Calculated properties

HSE06@PBE gives WSeTe (P-6m2) (+1% biaxial strain in the (0001) plane, other dimensions held) a calculated band gap of 0.93 eV. DFT-PBE predicts that TaW (Cmmm) (+1% uniaxial strain along [010]) has an a of 3.231 Å, a b lattice parameter of 4.668 Å, a unit-cell parameter c of 4.536 Å, a density of 17.71 g/cm^3, a mean nearest-neighbour distance of 2.784 Å and a shortest W–neighbor distance in the first coordination shell of 2.784 Å. DFT-PBEsol predicts that AgBiSeTe (R3m) (+2.4% biaxial strain in the (11-20) plane) has a unit-cell parameter c of 19.50 Å, a density of 6.700 g/cm^3, a mean nearest-neighbour distance of 2.773 Å, a shortest Te–neighbor distance in the first coordination shell of 2.797 Å, a longest Te–neighbour distance in the first coordination sphere of 2.844 Å and an ε$_{⊥}$ (normal to the (11-20) plane) of -2.636 %. DFT-PBE predicts that a sheet of HfVS4 has a net magnetic moment μ of 0.17 μB per atom. DFT-HSE06 gives half-Heusler ZrCoSb (F-43m) a calculated band gap of 1.60 eV. DFT-PBEsol gives a freestanding sheet of SnHfS$_{4}$ (remark: doubtful: the gap is so narrow that the bands may be inverted) an average electron effective mass of 0.33 m_e. DFT-PBEsol gives ordered Cd$_{0.5}$Zn$_{0.5}$Ga$_{2}$O$_{4}$ (F-43m) an a of 8.503 Å, a density of 6.317 g/cm^3, a mean nearest-neighbour distance of 2.005 Å, a shortest Ga–neighbor distance in the first coordination shell of 1.985 Å and a longest Ga–neighbour distance in the first coordination sphere of 2.031 Å. DFT (LDA) gives orthorhombic magnesium silicon nitride (on the lattice of MnSiN2) an average electron effective mass of 0.38 m_e.